1. wurtzite AlN (space group P63mc), interstitial N next to interstitial N, charge +2, Cs symmetry: PBEsol at r²SCAN's lattice nitrogen–nitrogen bond distance (shortest in the defect centre) 1.280 Å
2. bixbyite diindium trioxide, nitrogen–nitrogen complex (N_{O}–N_{O}), C2 geometry, q = +2: r2SCAN nitrogen–nitrogen bond distance in the defect centre 1.292 Å, net integrated spin magnetization 2 μB
3. clean Si-Co-Si trilayer-terminated CoSi₂(111), N atom (bonded to N and C, and to Si of the surface) of intact adsorbed benzotriazole, θ = 0.91 nm⁻²: r²SCAN+rVV10 bond length d(N-N) 1.33 Å, length of the N–C bond 1.37 Å, length of the N-Si bond to the substrate 1.86 Å, height z (z = 0 at the top heavy atom of the adsorbate-free surface) 1.6 Å